Simulation summary

crystal; space group; theory; main component Vzz of the EFG tensor at Mg [×10²¹ V/m²]; electric field gradient asymmetry η at the magnesium nucleus; size of the Mg NMR quadrupolar coupling CQ [MHz]; Mg NQR frequency ν_NQR (highest line) [MHz]; main component Vzz of the EFG tensor at Zn [×10²¹ V/m²]; electric field gradient asymmetry η at the zinc nucleus
MgRhZn2; P4/mmm; r2SCAN; 1.20; 0.00; 5.77; 1.73; 3.78; 0.22